Calculated properties

compound; case; theory; remark; result
surface-bound Co(CH₃CH(CH₂)NC(CH₃)NCH(CH₃)CH₃) on CoSi (100), Co/Si-terminated; -; rev-vdW-DF2; -; "longest C-N bond length in the adsorbate 1.51 Å; d_Co–C of the adsorbed species 2.08 Å"
pair of neutral Cr and Pd atoms in vacuum; lowest electronic state found, classical scattering by the repulsive part of the potential, by centre-of-mass energy; scalar-relativistic LDA; not checked against measurements; "σm at 100 eV 3.78 Å²; σm at 300 eV 2.41 Å²; σm at 1000 eV 1.37 Å²; σm at 3000 eV 0.722 Å²"
gaseous CaI⁻; singlet, anion of: calcium monoiodide; ωB97X-D3(BJ); -; "Ca Hirshfeld charge -0.47 e; I Hirshfeld charge -0.53 e"
amorphous In-Zn oxide (In:Zn = 1:1); "O atom (bonded to 4 In; 3.58 Å from the defect) at an O vacancy holding one H (charge -1; as H on metal; the missing O was bonded to 4 In; nearest metals In at 1.9 Å, In at 2.1 Å, In at 2.3 Å, In at 2.6 Å and Zn at 3.1 Å)"; LAK on r²SCAN geometries; "such values missed their lab check; a learned potential made the glass; it may ionize in a larger cell; metals trap two of the electrons, and in HSE06 such forms are almost never as stable as charge +1"; oxygen-17 quadrupolar coupling C_Q 3.04 MHz